Calculated properties

At the ωB97X-D3(BJ) level, the gas-phase CoCl2 + H2O → CoH(OH)Cl2 oxidative addition transition state (doublet path) shows a bond-breaking O···H distance of 1.66 Å, a Mayer bond order of the breaking O–H bond of 0.21, a r(Co–O) for the bond being formed of 1.75 Å, a MBO(Co···O) for the bond being formed of 0.95, a r(Co–H) for the bond being formed of 1.43 Å and a MBO(Co···H) for the bond being formed of 0.69.